{"formula": "sodium lithium lead oxide (Na3LiPb3O8)", "sg": "R-3m, #166", "xc": "DFT-HSE06", "theoretical minimum direct band gap [eV]": 2.15, "theoretical band-gap energy (incl. SOC) [eV]": 2.16, "theoretical min. direct gap (incl. SOC) [eV]": 2.16}
{"formula": "potassium lead uranium bromide (KPb2UBr8)", "sg": "P2/m, #10", "xc": "DFT-HSE06", "theoretical minimum direct band gap [eV]": 2.21}
{"formula": "CsK3Cd2Pb2 intermetallic", "sg": "Pm, #6", "xc": "DFT-HSE06", "theoretical minimum direct band gap [eV]": 0.59, "theoretical band-gap energy (incl. SOC) [eV]": 0.26, "theoretical min. direct gap (incl. SOC) [eV]": 0.54}
{"formula": "Na2LiPuBr6", "sg": "R3", "xc": "DFT-HSE06", "theoretical minimum direct band gap [eV]": 3.48}
{"formula": "potassium mercury cadmium chloride (KHgCdCl5)", "sg": "C2/c, #15", "xc": "r2SCAN+rVV10", "theoretical minimum direct band gap [eV]": 3.00, "theoretical band-gap energy (incl. SOC) [eV]": 2.88}
{"formula": "Na5Pr4Si4O16F", "sg": "I-4, #82", "xc": "DFT-r2SCAN", "remark": "4f levels left out", "theoretical minimum direct band gap [eV]": 5.30}
{"formula": "rubidium gallium hafnium selenide (RbGaHfSe3)", "sg": "P2_1/m, #11", "xc": "DFT-HSE06", "theoretical minimum direct band gap [eV]": 0.53, "theoretical band-gap energy (incl. SOC) [eV]": 0.49, "theoretical min. direct gap (incl. SOC) [eV]": 0.53}
{"formula": "silver(II) disulfate (AgS2O7)", "sg": "P-1, #2", "xc": "DFT-HSE06", "theoretical minimum direct band gap [eV]": 1.98}
{"formula": "CdAt2", "sg": "P-3m1", "xc": "DFT-HSE06", "theoretical minimum direct band gap [eV]": 2.34, "theoretical band-gap energy (incl. SOC) [eV]": 1.22, "theoretical min. direct gap (incl. SOC) [eV]": 1.42}
{"formula": "Rb2Li14Pb3O14", "sg": "Immm", "xc": "DFT-HSE06", "theoretical minimum direct band gap [eV]": 3.66, "theoretical band-gap energy (incl. SOC) [eV]": 3.44, "theoretical min. direct gap (incl. SOC) [eV]": 3.68}
{"formula": "gadolinium yttrium oxide (Gd3YO6)", "sg": "R-3, #148", "xc": "DFT-HSE06", "theoretical minimum direct band gap [eV]": 5.52}
{"formula": "C5H3Br2N", "sg": "Pnma, #62", "xc": "DFT-HSE06", "theoretical minimum direct band gap [eV]": 4.64, "theoretical band-gap energy (incl. SOC) [eV]": 4.52}